Simulation summary

[hybrid DFT (HSE06)] 2H-MoS2 (space group P6_3/mmc), tungsten replacing molybdenum complexed with nitrogen replacing sulfur, 2H polytype, at the measured lattice, charge 0, Cs symmetry: nitrogen–tungsten bond distance in the defect center = 1.982 Å